| crystal | space group | theory | remark | formation energy from the elements [eV atom⁻¹] |
|---|---|---|---|---|
| cubic perovskite cesium cadmium fluoride | Pm3̄m | GGA-PBEsol | - | -2.44 |
| Pb<sub>3</sub>Ge<sub>2</sub>S<sub>5</sub> | R-3m | LDA | - | -0.48 |
| TiSiO4 | I-4 | optB88-vdW | doubtful: it relaxed to a cell whose proportions differ from the given one's by over 8% | -2.98 |
| KNaH<sub>2</sub>S<sub>2</sub> | Pm | GGA-PBE | - | -0.71 |
| Ta<sub>3</sub>AlC<sub>2</sub> MAX phase | - | GGA-PBEsol | - | -0.63 |
| PtIrGeSi | Pmn21 | GGA-PBE | - | -0.57 |
| BiAl₃O₆ | R3 | SevenNet-0 (machine-learned potential) | - | -2.47 |
| Cd<sub>2</sub>Sn<sub>2</sub>S<sub>3</sub>Te | Pmmm | GGA-PBE | - | -0.37 |